DFT results

Calculations on a film of AuCa on a-Al2O3 with r2SCAN meta-GGA (remark: a learned potential made the glass) yield a work function of the metal surface exposed by separating the interface of 2.72 eV and an unrelaxed W_sep of 2.04 J/m².

With r2SCAN meta-GGA, we obtain for a film of Au3Pt on a-HfSiO4 (remark: a learned potential made the glass) a work function of the metal surface exposed by separating the interface of 5.27 eV and an unrelaxed W_sep of 0.381 J/m².

Calculations on a film of AlIr on a-Al2O3 with r2SCAN meta-GGA (remark: a learned potential made the glass) yield a work function of the metal surface exposed by separating the interface of 4.27 eV and an unrelaxed W_sep of 2.02 J/m².

Calculations on a film of Ca3Pt on a-ZrO2 with r2SCAN meta-GGA (remark: a learned potential made the glass) yield a work function of the metal surface exposed by separating the interface of 2.85 eV.